Computed values

Compound	Space group	Case	Theory	Remark	Result
HCl* dissociation to Cl* + H* on Si-terminated Mo3Si(110) at a preadsorbed C density of 8.9 nm⁻²	-	1.35 nm² surface supercell	RPBE//rev-vdW-DF2	the surface itself rearranges; may include a further rebuilding of the surface; any barrier to entering the layer is left out	energy of the activated complex relative to the reactant in the gas phase 0.48 eV
Ti2N	P42/mnm	V on Ti's site	RPBE on r2SCAN geometries	not checked against measurements	V impurity formation energy, referenced to bulk V and bulk Ti 0.62 eV
diamond cubic Si	Fd-3m	Cl on Si's site, charge 0, spin 1/2, about C1 symmetry, nucleus: Si with 4 Si at 2.35 to 2.36 Å, 3.63 Å from the atom with the most spin	DD-PBE0 on HSE06 geometries	may be spin-contaminated	net spin within the atom's Voronoi cell 0.031 electrons
bare InP(110) surface	-	etch step (*F)(*P)(*PF)2InF2 → the surface without it + InF3(g) (InF3 leaving; once the site has reacted with 3 F2), surface unit cell of 1.47 nm²	RPBE//r2SCAN+rVV10	not checked against measurements; it's only for a move to another site; other bonds change too	ΔE_rxn (to adsorbed products) -0.02 eV
(001) surface of hydroxylated monoclinic ZrO2, 7.5 bridging OH groups per nm², following adsorption of 1.9 HCl per nm²	-	removal of one surface atom as H2O(g), surface unit cell of 1.07 nm²	HSE06//r2SCAN+rVV10	not checked against measurements; an upper bound	energy cost of removal at the easiest site found, with any ligands abstracted from the surface 1.33 eV
O interstitial near the amorphous SiO2/amorphous InGaZnO4 interface	-	5.1 Å deep into amorphous InGaZnO4 (interface 1), Q = +2 bonded to 1 O, Q = 0 bonded to 1 Ga + 1 In + 1 Zn	TASK	one site in one model; the glass itself may hold the carrier; includes a wider rearrangement of the stack; the defect moves or rebonds away from this site; not converged with the cell's size; its depth differs with its charge; the same calculation in HSE06 missed its lab check	trap energy E_T − E_V for the +2/0 transition, with respect to the a-InGaZnO4 valence band 0.98 eV
SiH2I2* → SiH2I* + I* on TaSi2(10-12), Si-terminated, 7.9 CH3 nm⁻² precoverage	-	1.53 nm² surface supercell	optB88-vdW//rev-vdW-DF2	the same calculation in rev-vdW-DF2 missed its lab check on clean surfaces' barriers; the layer has a lower arrangement that the search missed; the surface itself rearranges; a lower path, on which other bonds change too, may exist; the barrier may be too low, as DFT didn't follow the whole path	energy of the activated complex relative to the reactant in the gas phase 1.49 eV
cubic RhAl	Pm-3m, #221	migration of the I interstitial, highest-energy transition state of 3D migration, I with 3 Al and 6 Rh neighbors, host Al off-site	r2SCAN	rough, from a coarse k-mesh	Ω_rel 43.4 Å3
vacancy of O at the head-to-tail 90° domain wall on (011) in polar orthorhombic (Pca21) Hf0.5Zr0.5O2	-	a twin that exchanges b and c, by the operation (a,c,b), cations ordered in planes that alternate along a, charge 0, defect at (0.25, 0.75, 0.75) of the non-polar parent's cell, 3-fold O site, one defect per 75 Å² of wall, wall moving with oxygen staying in its cation tetrahedron	r2SCAN on r2SCAN+rVV10 geometries	not checked against measurements; the wall slides freely from some places	overall migration barrier of the domain wall past the defect in the easier direction 0.304 eV; overall DW propagation barrier across the defect site (harder direction) 0.304 eV
non-crystalline In–Ga–Zn oxide with [In]:[Ga]:[Zn] = 3:2:1	-	In atom (bonded to 5 O; 3.62 Å from the defect) at an O vacancy (charge 0; the missing O was bonded to 1 In, 1 Ga and 1 Zn; nearest metals Zn at 1.5 Å, Ga at 1.7 Å, In at 2.5 Å, In at 3.1 Å and Ga at 3.4 Å)	r2SCAN	such values missed their lab check, which had only other elements; a learned potential made the glass	indium-115 quadrupolar coupling C_Q 196 MHz; EFG asymmetry parameter η 0.61
C	Fd-3m	interstitial N, net spin 1 μB at charge 0 and 0 μB at charge -1	HISS	this method missed its lab check	(0/1-) charge transition level above the VBM 4.59 eV; (0/1-) charge transition level below the CBM 1.43 eV
a-Ga2O3	-	O atom (bonded to 2 Ga at 1.82 to 1.84 Å), no defects, quench #6	r2SCAN with semicore states	such values missed their lab check; a learned potential made the glass; the sign means little, as η is near 1	¹⁷O quadrupole coupling constant (C_Q) -5.51 MHz
bare Au(111)	-	ordered monolayer of the amine C8H19N (R-NH2 → RNH2*, R = octyl), 3.92 molecules per nm², 2 per cell	rev-vdW-DF2	this kind of calculation missed its lab check; such changes were mostly too negative; without the herringbone reconstruction; not every molecule is bonded to the surface	work-function modification Δϕ due to the coating -1.72 eV
alpha-Al2O3	R-3c, #167	Ta interstitial defect, M_tot = 0 μ_B at q = +3, M_tot = 1 μ_B at q = +2, metastable state at q = +2	HISS	one charge is never the lowest (negative U); it has rearranged away from the named sites; such barriers missed their lab check, and real ones can be far lower	Marcus electron-capture barrier, q = +3 1.04 eV
amorphous SiO2 surface model (OH coverage = 4.1 nm⁻²)	-	band of the O-H stretch of hydrogen-bonded OH bonded to Si (the higher in wavenumber of 2 such; one mode per cell) at the reacting site after the step (O)2Hf(NEtMe)2* + H2O → (O)2Hf(NEtMe)(OH)* + HNEtMe (earlier: Hf(NEtMe)4 binds at O-H and loses NEtMe as HNEtMe, then the grafted group loses NEtMe as HNEtMe to another O-H), 1.5 nm² supercell	r2SCAN+rVV10	such values missed their lab check in r2SCAN+rVV10; one small patch, and a learned potential made the glass; the product may have lower forms; rough for a hydrogen-bonded group	anharmonic frequency (Morse estimate) 3259 1/cm
interstitial H in amorphous In-Ga-Zn oxide (In:Ga:Zn = 5:1:6)	-	Fermi level at the conduction band minimum, against ½H2	HSE06	a learned potential made the glass; not checked against measurements	formation energy spread (1σ) over sites at charge +1 0.20 eV
gaseous IrCp(NMe3)	-	name: (cyclopentadienyl)(trimethylamine)iridium	binary-encounter-Bethe (BEB) theory on G0W0 levels//ωB97X-D3(BJ)	not checked against measurements	Maxwellian electron-impact ionization rate coefficient at T_e = 2 eV 4.8e-15 m³/s; Maxwellian electron-impact ionization rate coefficient at T_e = 3 eV 2e-14 m³/s; Maxwellian electron-impact ionization rate coefficient at T_e = 5 eV 8.2e-14 m³/s; Maxwellian electron-impact ionization rate coefficient at T_e = 10 eV 3.1e-13 m³/s
P-4m2 Si3Ge containing P_Si substitutional defects at 1.9×10²⁰ cm⁻³ (0.521% of all Si sites)	-	ordered alloy, periodic array of neutral dopants, site beside 4 Si, at the undoped r2SCAN lattice, site symmetry -42m	r2SCAN	not checked against measurements; another form is close in energy, and other methods may prefer it	shift of the Fermi level relative to the conduction band edge due to spin-orbit coupling (rigid-band undoped host, same electron count) 0.000 eV
the gas-phase oxidative addition IrH(PF3)3 + NH3 → IrH2(NH2)(PF3)3	-	-	transition-state theory with Eckart tunneling on r2SCAN-D4//ωB97X-D3(BJ)	the same calculation in ωB97M-V missed its lab check on rates; in ωB97M-V at 300 °C it's limited by the product's own Gibbs energy, so only an upper bound; a species has a lower, rearranged form; needs a change of spin, so may be far slower; may be far slower at low pressure; strong spin-orbit coupling is left out; the path may end in a higher isomer of the product; a species is a high-lying triplet, not what would really form	log10 of the high-pressure-limit rate constant (cm³ molecule⁻¹ s⁻¹) for the singlet pathway at 100 °C -41.2; log10 of the high-pressure-limit rate constant (cm³ molecule⁻¹ s⁻¹) for the singlet pathway at 200 °C -35.2; log10 of the high-pressure-limit rate constant (cm³ molecule⁻¹ s⁻¹) for the singlet pathway at 300 °C -31.2; log10 of the high-pressure-limit rate constant (cm³ molecule⁻¹ s⁻¹) for the singlet pathway at 400 °C -28.4
fluorinated (111) surface of cubic bixbyite In2O3 with 3.4 bridging F atoms per nm²	-	C atom (in C5H7O2; bonded to O and 2 C; one of 2 alike) of reacted acetylacetone (enol) (split into C5H7O2 (on In) and H (on O)), surface concentration Γ = 0.56 nm⁻²	PBEsol ΔSCF on r2SCAN+rVV10 geometries	not checked against measurements; other products may be lower	core-level C 1s binding-energy shift relative to C bonded to O and 2 C in gaseous Hacac, C-O 1.25 Å, C-C 1.43 to 1.50 Å -0.61 eV
monoclinic HfO2	P21/c, #14	Ta-for-Hf substitution next to a C-for-O substitution, charge 0, spin 1/2, on the O site with 4 Hf at a mean 2.20 Å, about C1 symmetry, nucleus: O with 3 Hf at 2.13 to 2.29 Å and 1 Ta at 2.26 Å, 2.62 Å from the atom with the most spin	HSE06	this charge is never the stable one	oxygen-17 hyperfine interaction tensor eigenvalue closest to zero -10.9 MHz; principal component of A(¹⁷O) with the second-largest magnitude -11.2 MHz; ¹⁷O A-tensor eigenvalue of largest magnitude -25.0 MHz; A_iso^core(¹⁷O) 3.46 MHz
cubic AuAl2	Fm-3m, #225	vacancy-mediated migration of La, on the Al sublattice, in a pair with one Al vacancy	PBEsol on r2SCAN geometries	not checked against measurements; an upper bound; activation energies built on it missed their lab check	E_m (3D) 1.25 eV
gas-phase dissociation Ti(NMe2)3(SMe)⁻ → Ti(NMe2)3 + SMe⁻	-	-	ωB97M-V//ωB97X-D3(BJ)	not checked against measurements	dissociation energy D_0 2.35 eV
W occupying an interfacial Ti site in the coherent C54 TiSi2(001)/O-terminated α-quartz SiO2(0001) heterostructure	-	substitution for Ti, distance to interface plane 1.3 Å, 1 solute/0.59 nm², 1:1 surface cells, twisted by 0.1°, SiO2 strained by -2.9% and -3.4% in plane, shortest axis a and longest c	r2SCAN	not checked against measurements; an idealized interface, with no sites tried inside the SiO2	segregation energy relative to a substitutional site in bulk TiSi2 (negative = favorable segregation) 0.41 eV